First-principles data

* low-density amorphous structure of InGaZnO4 at 4.75 grams per cubic centimetre, Zn atom (bonded to 3 O; to 4 O without the defect; 2.56 Å from the defect) at an O vacancy (charge 0; the missing O was bonded to 1 In and 2 Zn; nearest metals In at 2.0 Å, Zn at 2.2 Å, Zn at 2.6 Å, Ga at 3.1 Å and Ga at 3.3 Å): HSE06 on r2SCAN geometries (remark: such values missed their lab check; a learned potential made the glass; includes a lasting rearrangement of the glass) ⁶⁷Zn quadrupole coupling constant (C_Q) 48.5 MHz
* amorphous 1:1:4 indium-gallium-zinc oxide, Zn atom (bonded to 4 O; 2.43 Å from the defect) at an O vacancy holding one H (charge -1; as H on metal; the missing O was bonded to 1 In, 1 Ga and 2 Zn; nearest metals Zn at 1.6 Å, In at 1.6 Å, Zn at 2.1 Å, Zn at 2.4 Å and Ga at 2.9 Å): r2SCAN (remark: such values missed their lab check; a learned potential made the glass; it may ionize in a larger cell; metals trap two of the electrons, and in HSE06 such forms are almost never as stable as charge +1) ⁶⁷Zn quadrupole coupling constant (C_Q) 31.5 MHz, electric field gradient asymmetry parameter 0.55